Within r2SCAN+D3(BJ), Ag(Sn) in SnTiNb₂S₈ (C2) (1 in every 4 substituted) is found to have a density of states within about 0.4 eV of the Fermi level of 0.326 states/eV per atom.
Co5RuGe2Si (Amm2) was studied in optPBE-vdW, where its density of states within about 0.4 eV of the Fermi level equals 1.241 states/eV per atom, its spin polarisation near the Fermi level equals -56.29 %, its largest spin moment on one atom equals 1.136 μB and its energy of mixing from Ru6Ge2Si and Co6Ge2Si in the P-62m structure equals 6.013 meV/atom.
Within PBEsol, Ge substituting for Si (next to 2 C) in Si4C (I41/amd) (1 in 40) is found to have a density of states within about 0.4 eV of the Fermi level of 0.138 states/eV per atom.
Within HSE06, Au(Ru) (site 5 of 11) in Ru₁₁Rh₃ (P3m1) (with 3.03% gold) is found to have a density of states within about 0.4 eV of the Fermi level of 0.718 states/eV per atom.